DFT results

Calculations on TiW2CrN4 (space group P3m1) (-3.6% biaxial strain in the (0001) plane) with r2SCAN yield a lattice strain Δd/d_0 of the (0001) planes of 1.709 %. Calculations on Ru3IrZr2 (space group R-3m, No. 166) (biaxially strained by +0.75% in the (0001) plane) with r2SCAN yield a lattice strain Δd/d_0 of the (0001) planes of -0.685 %. Calculations on ordered MoS0.75Se0.25Te (space group P3m1, No. 156) (biaxially strained by +3% in the (0001) plane) with rev-vdW-DF2 yield a lattice strain Δd/d_0 of the (0001) planes of -1.600 %. With r2SCAN, we obtain for In2Ag2MgSr (space group P-3m1, No. 164) (biaxially strained by -0.5% in the (0001) plane) a lattice strain Δd/d_0 of the (0001) planes of 0.315 %. Calculations on Ga5N3P2 (space group R3m, No. 160) (biaxially strained by +1.5% in the (0001) plane) with r2SCAN yield a lattice strain Δd/d_0 of the (0001) planes of -0.685 %. Calculations on dinickel germanide (space group P-62m, No. 189) (biaxially strained by +2% in the (0001) plane) with r2SCAN yield a lattice strain Δd/d_0 of the (0001) planes of -3.064 %. With r2SCAN, we obtain for AlInO3 (space group R3c, No. 161) (biaxially strained by -0.5% in the (0001) plane) a lattice strain Δd/d_0 of the (0001) planes of 0.351 %. Calculations on MnV3Zn2O8 (space group R-3m, No. 166) (biaxially strained by +1.5% in the (0001) plane) with PBEsol yield a lattice strain Δd/d_0 of the (0001) planes of -1.260 %.